Calculated properties

| Crystal | System | Method | Remark | Smallest Ge-Ru spacing around the Ge solute [Å] | Smallest Ge-C spacing around the Ge solute [Å] | Smallest Ge-Si spacing around the Ge solute [Å] | Bader charge of solute Ge [e] | Hirshfeld-projected local moment on the Ge impurity atom [μ_B] | Ge solute Voronoi volume [Å³] |
|---|---|---|---|---|---|---|---|---|---|
| germanium at the coincidence-lattice interface between Ru(0001) and the Si-terminated (111) face of cubic 3C-SiC | most energetically favourable site, 1 impurity atom per 0.76 nm², cell matching 4:3, misorientation 30°, strain on SiC 1.4%/1.4% | r²SCAN | an idealized interface, with no sites tried inside the SiC | 2.57 | 2.99 | 3.05 | 0.23 | 0.00 | 14.5 |